Calculated properties

When Li on Al's site in α-Al2O3 in R-3c (charge -1, spin 1/2, about C1 symmetry, nucleus: Al with 6 O at 1.86 to 2.01 Å, 2.01 Å from the atom with the most spin) is calculated with hybrid DFT (HSE06), the quadrupole coupling eQVzz/h of ²⁷Al is 4.13 MHz, the field-gradient asymmetry η is 0.59, the net spin on the atom (in its Voronoi cell) is -0.006 electrons, the net s spin on the atom (in its PAW sphere) is -0.001 electrons, the net p spin on the atom (in its PAW sphere) is -0.003 electrons and the net d spin on the atom (in its PAW sphere) is -0.002 electrons.

When iridium substituting for aluminum in wurtzite AlN (charge -2, spin 1, about C3v symmetry, nucleus: Al with 4 N at 1.83 to 1.93 Å, 3.09 Å from the atom with the most spin, mean of 6 alike) is calculated with DD-PBE0 on HSE06 geometries, the quadrupole coupling eQVzz/h of ²⁷Al is -7.05 MHz and the net spin on the atom (in its Voronoi cell) is 0.014 electrons.